Simulation summary

- W5Mo4 (space group I4/mmm, #139), at 10 GPa: optPBE-vdW density of states N(E) averaged over approximately EF ± 0.2 eV 0.525 states/eV per atom
- AlVO4 (space group P2/c, #13): DD-RSH-CAM+SOC calculated bandgap 3.7 eV
- Cs2SbF5 (space group Cmcm, #63): PET-MAD-S 1.6 (machine-learned potential) volume 21 Å³/atom
- Ca4AgZn (space group P4/mmm): DFT-PBEsol volume 29 Å³/atom